First-principles data

* tetragonal ordered Sr0.5Ca0.5RuSi0.5Ge0.5 (space group P4mm): r2SCAN meta-GGA calculated E_gap 0.00 eV
* B4CO4 (space group I-4), at 2.5 GPa: revTPSS calculated E_gap 5.48 eV
* rhombohedral indium scandium oxide InScO3 (space group R3c): HSE06 hybrid DFT calculated E_gap 4.45 eV
* MgHg2S3 (space group Immm): r2SCAN meta-GGA calculated E_gap 0.00 eV
* tetragonal Ca-Mg-Au-Sn compound CaMgAu2Sn (space group I-4m2), on the lattice of SrMgAu2Sn: r2SCAN meta-GGA calculated E_gap 0.00 eV
* tetragonal Pd-Mg-Al compound Pd4Mg3Al (space group I4/mmm): GGA-PBEsol calculated E_gap 0.00 eV
* YScIn2N4 (space group Pmm2), -3% uniaxial strain along [001], other dimensions held: LAK calculated E_gap 2.24 eV
* Hf3Mo (space group Immm): HSE06 hybrid DFT calculated E_gap 0.00 eV
* Al2TaC3 (space group P-3m1), -1% biaxial strain in the (10-10) plane: r2SCAN meta-GGA calculated E_gap 0.00 eV
* orthorhombic CaB2S4 (space group Cccm): HISS+SOC calculated E_gap 3.72 eV
* monoclinic Ni-Cu compound NiCu5 (space group P2/m): HSE06 hybrid DFT calculated E_gap 0.00 eV
* hexagonal Ti-Au compound TiAu5 (space group P-62m): HISS calculated E_gap 0.00 eV